Computed values

Within r²SCAN+rVV10, the reaction (O)2SiH(NMe2)* + H2O → (O)2SiH(OH)* + HNMe2 (co-reactant's ligand exchange; following O-H* + SiH(NMe2)3 → O-SiH(NMe2)2* + HNMe2 and then O-H* + O-SiH(NMe2)2* → (O)2SiH(NMe2)* + HNMe2; the grafted Si is bonded to two O of the surface) on amorphous SiO2 with 4.1 OH per nm² (1.45 nm² cell) (remark: one patch of a glass that a learned potential made) is found to have a ZPE correction to the activation energy relative to the adsorbed state of -0.08 eV, a vibrational zero-point contribution to the saddle-point energy relative to the reactants at infinite separation of 0.03 eV, a ΔZPE_ads (pre-reaction state) of 0.11 eV and a ΔZPE (separated reactants → separated products) of 0.09 eV.